| compound | symmetry | functional | static dielectric constant |
|---|---|---|---|
| rhombohedral As6 Hf4 O24 Sr1 | R-3, No. 148 | r2SCAN meta-GGA | 10.7 |
| orthorhombic Fe1 Mg14 O16 V1 | Pmmm, No. 47 | r2SCAN+U and HSE06 | 10.1 |
| monoclinic B12 H12 Na2 | P21/c, No. 14 | r2SCAN meta-GGA | 4.4 |
| trigonal Sc2 Se3 | P-31c, No. 163 | r2SCAN meta-GGA | 20.5 |
| triclinic Mg1 O7 Se2 | P-1, No. 2 | r2SCAN meta-GGA | 5.1 |
| rhombohedral Ge1 I6 K2 O18 | R-3, No. 148 | r2SCAN meta-GGA | 12.5 |
| triclinic B4 Ba1 O12 V3 | P1, No. 1 | PBEsol+U | 17.4 |
| cubic As4 Se8 Si1 | F-43m, No. 216 | r2SCAN and r2SCAN+rVV10 | 27.4 |
| NdAsO4 | I41/a | r2SCAN meta-GGA | 12.3 |
| tetragonal Cd1 Cu2 O4 | I41/a, No. 88 | r2SCAN meta-GGA | 13.6 |
| tetragonal Ni1 O6 Ta1 Ti1 | P42nm, No. 102 | r2SCAN+U and HSE06 | 30.9 |
| SrAu2O4 | I41/a | r2SCAN meta-GGA | 9.6 |